Simulation summary

BaAgZn (No. 187) | r2SCAN | plasma energy in r2SCAN: 4.77 eV | resistivity at 300 K of a square wire 8 nm wide in r2SCAN: 33.4 μΩ cm | phonon-limited resistivity at 77 K by Ziman's formula in r2SCAN: 5.32 μΩ cm | Drude lifetime of the electrons at 300 K: 8.9 fs | rise of the phonon-limited resistivity with temperature at 300 K in r2SCAN: 0.341 % per K | ratio of the highest to the lowest resistivity by direction in r2SCAN: 1.55
Sc2GeTe4 (R-3m) | Meep, on r2SCAN+rVV10 with the gap of HSE06 | efficiency of a flat lens's zone at 633 nm: 10.7 %
Ga4SnSb2Te (110) (No. 121) | r2SCAN | surface energy: 0.53 J/m²
InCrCl6 (No. 5) | r2SCAN | lowest optical vibration at Γ: 83 cm⁻¹
LiVF4 (P21/c) | r2SCAN (remark: without scattering by spins) | lattice thermal conductivity along a at 300 K by the Boltzmann equation in r2SCAN: 2.82 W/(m K) | lattice thermal conductivity along b at 300 K by the Boltzmann equation in r2SCAN: 4.14 W/(m K) | lattice thermal conductivity along c at 300 K by the Boltzmann equation in r2SCAN: 5.33 W/(m K) | mean lattice thermal conductivity with one isotope of each element at 300 K by the Boltzmann equation in r2SCAN: 4.06 W/(m K) | lattice thermal conductivity in its best direction at 300 K by the Boltzmann equation in r2SCAN: 5.39 W/(m K)
PKU-5 (Al4B6O15) | r2SCAN | density: 2.80 g/cm³ | energy above competing phases: -6 meV/atom | cohesive energy: 6.65 eV/atom
IrCuAl2 (No. 67) | r2SCAN | phonon-limited resistivity at 300 K along the best direction in r2SCAN: 22.10 μΩ cm
Sc3InSe6 (R3) | r2SCAN | volume: 24.7 Å³ per atom
Tc4FeAl5 (No. 47) | r2SCAN | largest atomic moment: 2.57 μB | magnetisation: 0.00 T | size of the spin polarisation at Fermi level: 0.00 % | lead of parallel spins over the best other order: -108 meV per magnetic atom
sodalite-type Ca4Al6O13 (110) | r2SCAN+U | ionization energy: 4.81 eV
Li2AuIn (No. 216) | r2SCAN | density: 7.96 g/cm³ | energy above competing phases: -36 meV/atom | cohesive energy: 2.76 eV/atom | states at Fermi level: 0.29 per eV per atom
CsPt2S3 (No. 166) | Boltzmann equation in r2SCAN | share of the lattice thermal conductivity that is tunnelling between modes at 300 K by the Boltzmann equation in r2SCAN: 4.65 % | ratio of the best direction's lattice thermal conductivity to the worst's at 300 K by the Boltzmann equation in r2SCAN: 7.47 | lattice thermal conductivity in its worst direction at 300 K by the Boltzmann equation in r2SCAN: 0.50 W/(m K) | mean width of the phonons, as a share of their frequency, at 300 K by the Boltzmann equation in r2SCAN: 1.22 % | mean lattice thermal conductivity in r2SCAN at 300 K: 2.66 W/(m K)
BaNd2NiO5 (No. 71) | Boltzmann equation in r2SCAN+U | share of the lattice thermal conductivity that is tunnelling between modes at 300 K by the Boltzmann equation in r2SCAN+U: 20.00 % | mean width of the phonons, as a share of their frequency, at 300 K by the Boltzmann equation in r2SCAN+U: 7.20 %
Ti2GaN (P63/mmc) | PBEsol | bulk modulus: 172 GPa; vs measured: bulk modulus 189 GPa (anvil cell compression)
Tm6Ni2Sn (No. 71) | r2SCAN | density: 9.63 g/cm³ | states at Fermi level: 0.73 per eV per atom
SrSi2B2O8 (Pnma), temperature: 300, mass of: Sr, mass: 137.3 | Boltzmann equation in the hybrid HSE06, with Sr's mass set to 137.3 | mean lattice thermal conductivity at 300 K by the Boltzmann equation in HSE06, with one element's mass changed: 4.84 W/(m K) | lattice thermal conductivity in its best direction at 300 K by the Boltzmann equation in HSE06, with one element's mass changed: 5.29 W/(m K) | lattice thermal conductivity in its worst direction at 300 K by the Boltzmann equation in HSE06, with one element's mass changed: 4.24 W/(m K) | ratio of the best direction's lattice thermal conductivity to the worst's at 300 K by the Boltzmann equation in HSE06, with one element's mass changed: 1.25 | mean lattice thermal conductivity with one isotope of each element at 300 K by the Boltzmann equation in HSE06, with one element's mass changed: 4.96 W/(m K) | mean width of the phonons, as a share of their frequency, at 300 K by the Boltzmann equation in HSE06, with one element's mass changed: 1.21 %
Sc3Mg2Zr (P4/mmm) | r2SCAN | resistivity at 300 K of a square wire 8 nm wide in r2SCAN, with any correction for spin-orbit coupling: 46.5 μΩ cm | Drude lifetime of the electrons at 300 K in r2SCAN, with any correction for spin-orbit coupling: 10.7 fs | phonon-limited resistivity at 77 K by Ziman's formula: 7.03 μΩ cm | plasma energy in r2SCAN, with any correction for spin-orbit coupling: 3.21 eV | rise of the phonon-limited resistivity with temperature at 300 K in r2SCAN, with any correction for spin-orbit coupling: 0.360 % per K | ratio of the highest to the lowest resistivity by direction in r2SCAN, with any correction for spin-orbit coupling: 2.36
LaGaTeO6 (No. 163) | r2SCAN | lattice thermal conductivity along a at 300 K by the Boltzmann equation in r2SCAN: 7.51 W/(m K) | lattice thermal conductivity along b at 300 K by the Boltzmann equation in r2SCAN: 7.51 W/(m K) | lattice thermal conductivity along c at 300 K by the Boltzmann equation in r2SCAN: 5.92 W/(m K) | free path beyond which half of the heat is carried at 300 K by the Boltzmann equation in r2SCAN: 27.5 nm | mean lattice thermal conductivity with one isotope of each element at 300 K by the Boltzmann equation in r2SCAN: 7.01 W/(m K) | share of the heat-carrying phonons' scattering that is by four-phonon collisions at 300 K by the Boltzmann equation in r2SCAN: 3.9 %
Ba4Zr3O10 (No. 139) | r2SCAN | static dielectric constant: 40.9
Sc2TaC2 (No. 15) | r2SCAN, harmonic | top of the phonon spectrum by r2SCAN: 704 cm⁻¹ | lowest phonon among the waves that double the cell (negative if imaginary) by r2SCAN: 86 cm⁻¹ | ratio of the lowest phonon gap's upper edge to its lower by r2SCAN (1 if there is no gap): 1.317
Ba2NiGa (No. 38) | r2SCAN+rVV10 | bulk modulus: 26 GPa
ThUC2 (10-14) (No. 166) | r2SCAN | surface energy: 1.13 J/m²
Sc2CoGeSi (No. 12) | r2SCAN, with independent particles | film's extinction coefficient k at 365 nm: 2.20 | film's refractive index n at 365 nm: 2.59
PdAs2O6 (10-12) (No. 162) | r2SCAN | surface energy: 1.02 J/m²